| Crystal | Case | Method | Remark | Result |
|---|---|---|---|---|
| clean In0.5Ga0.5As(001) with the c(4×4)β reconstruction | reaction 2 As (top layer) → As2(g) + a dimer vacancy (desorption of a group V dimer) at the two atoms of one dimer (bare As and bare As), site: central dimer of a block, cell area: 1.38 nm² | RPBE//r2SCAN+rVV10 | not checked against measurements; for the first to leave a perfect terrace; one random arrangement of the alloy | overall reaction energy, products separated 2.88 eV |
| a-SiO2 (4.1 OH/nm²) | reaction Ru(tmm)(CO)3 → Ru(tmm)(CO)2* + CO (Ru(tmm)(CO)3 = tricarbonyl(trimethylenemethane)ruthenium) at a full inhibitor layer of HCOOH (bound by HCOOH + OH* → CHO2* + H2O; 4.1 per nm²), less one molecule per cell,, 1.45 nm² of surface per supercell | HSE06-D3(BJ)//r2SCAN+rVV10 | not checked against measurements; one patch of a glass that a learned potential made; the slab has a lower form | ΔE‡ relative to the separated reactants 1.29 eV; ΔE‡ (from the adsorbed state) 1.88 eV; inhibitor-induced shift in transition-state energy (inhibited minus uninhibited surface, each at its best site) 0.35 eV; ΔE_rxn (separated reactants → adsorbed products) 1.08 eV; reaction energy between isolated reactants and isolated products 1.28 eV |
| hydrogenated amorphous silicon nitride (SiN:H) with 20% H (modelled as Si44N62H26) | reaction Si-N + HF → Si-F + H-N of one molecule with one Si-N bond, at one 1.78 Å bond picked for a low transition state, with the attacked Si bonded to 4 N, and the leaving N to 1 H and 2 Si at angles of 112° and 133° to the bond | PBE0-D3(BJ) on r2SCAN+rVV10 geometries | the glass is a bond-switching model; the highest of 2 saddles; the attacked bond doesn't fully break; a higher saddle may lie on the way | computed band gap Eg at Γ for the transition structure 5.73 eV |
| bare (111)-oriented aluminum surface | O atom (bonded to C, and to Al of the surface) of intact adsorbed acetic acid, adsorption density 0.91 nm⁻² | r2SCAN on r2SCAN+rVV10 geometries | - | Bader atomic charge q(O) in the electronic ground state -1.38 e; final-state Bader charge of O, including the core-hole charge -0.83 e; Bader electrons gained by the adsorbate upon core-hole creation (overestimates the charge transfer) 0.41 |